First-principles data

Sc2PSe [Pmmn] by DFT (PBEsol) -> density of states within about 0.4 eV of the Fermi level 0.365 states/eV per atom
Mg2Si3O8 [C2/m], (110) slab, film 4.7 angstroms in thickness by HSE06 hybrid DFT -> theoretical band gap 5.92 eV
ScAlO3 perovskite, P on the Al site, 1 in every 8 substituted by r2SCAN+rVV10 -> theoretical widest gap near the Fermi level 2.444 eV, theoretical gap between filled and empty levels 2.444 eV
Ba2PoMnO6 [Fm-3m] by vdW-DF-C09 (remark: not the ground state) -> magnetic moment 0.30 μB/atom
ScRu3Sn2 [P-3m1], neutral Sn monovacancy (site 2 of 3), 36-atom supercell, referenced to the pure elements by vdW-DF-cx (remark: doubtful: it includes the strain energy of another functional's geometry) -> formation energy 3.76 eV
Ba2Ag3ZnAl4 [P-4m2], neutral Ba interstitial, 30-atom cell, from the pure elements by r2SCAN meta-GGA -> formation energy 2.04 eV
Sr6S5Se [C2/m], (010) surface, 19.1 Å film by DFT (PBEsol) -> theoretical band gap 1.92 eV
Al8C3N4 [R-3m] by DFT-LDA -> density of states within about 0.4 eV of the Fermi level 0.091 states/eV per atom
Au8In3 [C2/m] by r2SCAN meta-GGA -> lattice constant a 9.504 Å, lattice constant b 4.081 Å, lattice constant c 10.87 Å
Hf4C2SiGe [P-6m2], neutral Ge antisite on the C site, periodic cell with 32 atoms by HLE17 -> density of states within about 0.4 eV of the Fermi level 0.384 states/eV per atom
Nb4WSi3 [I4/mcm] by SCAN+rVV10 -> density of states within about 0.4 eV of the Fermi level 0.538 states/eV per atom
Sc6As5Se [C2/m] by DFT (PBEsol) -> density of states within about 0.4 eV of the Fermi level 0.217 states/eV per atom
Hf3Zn2Pb [P4/mmm] by HSE06 hybrid DFT -> density of states within about 0.4 eV of the Fermi level 0.536 states/eV per atom
Sc5PSe4 [I4/m], (100) slab, film 12.8 angstroms in thickness by HSE03 -> theoretical band gap 0.00 eV
ordered W0.5Mo0.5Ge2 [P4/mmm], (110) slab, film 7.0 angstroms in thickness by vdW-DF3-opt1 (remark: doubtful: it includes the strain energy of another functional's geometry) -> surface energy 1.93 J/m2
AuSb [Fm-3m], (110) slab, film 8.0 angstroms in thickness by r2SCAN meta-GGA (remark: doubtful) -> density of states within about 0.2 eV of the Fermi level 0.504 states/eV per atom